With LAK on r²SCAN geometries, we obtain for an O atom (bonded to 4 In at 2.10 to 2.35 Å) in amorphous In-Ga oxide (In:Ga = 3:1) (defect-free, quenched sample 7) (remark: such values missed their lab check; a learned potential made the glass) a ¹⁷O quadrupole coupling constant (C_Q) of 2.60 MHz.